First-principles data

We ran r²SCAN on Al2IrTi3C (No. 227) and found that its B0 is 190 GPa.